Calculated properties

When a C_O-Sc_Hf pair in monoclinic HfO2 (P2_1/c) (charge +2, at a 3-fold site of O, C1 symmetry, local vibrational mode: the highest of 2, mainly a stretch of O-C) is calculated with DFT (r2SCAN) (remark: its lab check passed, but had no case like this), the ¹²C→¹³C isotope shift of the harmonic frequency for the defect's C atom is -25.9 cm^-1 and the ¹⁶O → ¹⁸O isotope shift of the harmonic frequency for an O atom 1.37 Å from the defect C atom is -20.3 cm^-1.